Simulation summary

RuAsP [#31]; r2SCAN; largest component of the Pockels tensor: 0.98 pm/V; maximum electro-optic figure of merit n³r: 88.2 pm/V; largest electro-optic n³r normalised to the permittivity along the field: 3.17 pm/V
Ca4LaO(BO3)3 [Cm]; r2SCAN; largest component of the Pockels tensor: 2.46 pm/V; maximum electro-optic figure of merit n³r: 13.2 pm/V; largest electro-optic n³r normalised to the permittivity along the field: 1.26 pm/V
BiGeF<sub>5</sub> [#1]; r2SCAN; largest component of the Pockels tensor: 11.3 pm/V; maximum electro-optic figure of merit n³r: 56.1 pm/V; largest electro-optic n³r normalised to the permittivity along the field: 4.98 pm/V
BaGa2As2O7 [R32]; r2SCAN; largest component of the Pockels tensor: 2.26 pm/V; maximum electro-optic figure of merit n³r: 12.6 pm/V; largest electro-optic n³r normalised to the permittivity along the field: 1.05 pm/V
NaSrAs [#189]; r²SCAN and r²SCAN+rVV10; largest component of the Pockels tensor: 2.27 pm/V; maximum electro-optic figure of merit n³r: 44.6 pm/V; largest electro-optic n³r normalised to the permittivity along the field: 2.92 pm/V
ZrPtGe [F-43m]; r2SCAN; largest component of the Pockels tensor: 1.24 pm/V; maximum electro-optic figure of merit n³r: 77.9 pm/V; largest electro-optic n³r normalised to the permittivity along the field: 4.00 pm/V; refractive index: 3.98
KNa<sub>2</sub>CuO<sub>2</sub> [#107]; r2SCAN; largest component of the Pockels tensor: 1.37 pm/V; maximum electro-optic figure of merit n³r: 7.81 pm/V; largest electro-optic n³r normalised to the permittivity along the field: 0.78 pm/V
ordered Sn<sub>0.5</sub>Ge<sub>0.5</sub>Se [#26]; r²SCAN and r²SCAN+rVV10; largest component of the Pockels tensor: 8.54 pm/V; maximum electro-optic figure of merit n³r: 459 pm/V; largest electro-optic n³r normalised to the permittivity along the field: 15.7 pm/V